Calculations on a Pt_Si^0 center (site 2 of 3) in Pt3RuCa2Si4 in P-4m2 (30-atom supercell, referenced to the pure elements) with HSE (remark: doubtful: it includes the strain energy of another functional's geometry) yield a formation energy of 0.73 eV. Calculations on Al2Ag2Sr in P4/nmm with PET-OMat-S (machine-learned potential) yield a volume of 22.4 Å³/atom.